First-principles data

At the DFT-r2SCAN level, silver telluride (space group P63/mmc) shows a calculated electronic band gap of 0.0 eV. Experimentally, Ag2Te (P21/c) has a band gap of 0.02 eV.

According to MS2, Y3RhAl3Sn2 (space group P-62m) has a formation energy from the elements of -0.8 eV/atom.

At the AK13 level, PbZn3Se2Te2 (space group Amm2) shows a harmonic mean of the directional hole effective masses of 0.784 mₑ.

According to DFT-r2SCAN, Ba2ScSnO6 (space group Fm-3m) has a volume of 14 Å3/atom.

At the DFT-PBEsol level, Ti2AgCu (space group P4mm) shows a volume of 15 Å3/atom.

According to DFT (LDA), ordered Mg0.25Cd0.25Zn0.5S (space group P-42m) (+2% biaxial strain in the (001) plane) has an E_strain of 3.515 meV per atom and an average in-plane stress (tensile positive) of 1.343 GPa.

At the HISS level, Sn2Ge3C (space group P3m1) (+2.4% biaxial strain in the (10-10) plane) shows an E_strain of 14.10 meV per atom and an average in-plane stress (tensile positive) of 4.188 GPa.

According to optB86b-vdW, Mg6S2Te3Se (space group P1) (remark: doubtful: it includes the strain energy of another functional's geometry) has a formation energy from the elements of -1.2 eV/atom.

According to DFT (LDA), V2Cr2Mo (space group Amm2) (remark: doubtful: it includes the strain energy of another functional's geometry) has a formation energy from the elements of 0.0 eV/atom.

According to RPA@PBEsol, scandium nitride (space group P-6m2) (remark: doubtful: it includes the strain energy of another functional's geometry) has a formation energy from the elements of -1.5 eV/atom. Measurements on ScN (Fm-3m) find a formation enthalpy of -285 kJ/mol (298 K).

According to DFT-HSE06, CsCaP (space group P4/nmm) (at 4 GPa) has a calculated electronic band gap of 2.3 eV.

At the DFT-r2SCAN level, MoPt2 (space group Immm) (-2% uniaxial strain along [010]) shows an electronic DOS in a window of about ±0.2 eV centered on the Fermi energy of 0.598 states/eV per atom, an average band velocity magnitude at EF of 5.350 10⁵ m/s, an E_strain of 4.943 meV per atom and a σ_uniaxial (tensile > 0) of -5.168 GPa.

At the DFT-r2SCAN level, ordered InP0.2As0.8 (space group Imm2) shows a formation energy from the elements of -0.4 eV/atom.

According to DFT (LDA), ordered Cs1.5Rb0.5Te (space group P-4m2) has a B0 of 14 GPa.

According to MS1, V2Co (space group Fmmm) has an electronic DOS in a window of about ±0.2 eV centered on the Fermi energy of 1.175 states/eV per atom and an average band velocity magnitude at EF of 3.091 10⁵ m/s.

At the HISS level, tungsten(VI) oxide (space group Pbcm) shows a calculated electronic band gap of 3.3 eV. In the lab, WO3 (P21/c) shows a band gap of 2.75 eV.